## Ir(111), with a quarter layer of O in fcc hollows (2×2), surface Ir atom (bonded to 9 Ir, and to I of the adsorbate; 1.2 Å below the adsorbate-free surface's top heavy atom; one of 4 alike) beside reacted HfI4 (split into HfI3 (on Ir and O) and I (on Ir)), coverage 0.98 per nm²
RPBE ΔSCF on r2SCAN+rVV10 geometries results
remark: its lab check passed, but had no case like this; other products may be lower
binding energy Eb of the iridium 4f7/2 level with respect to the Fermi energy after calibration to one experimental line: 60.45 eV
Ir 4f7/2 binding energy shift relative to the substrate peak: -0.35 eV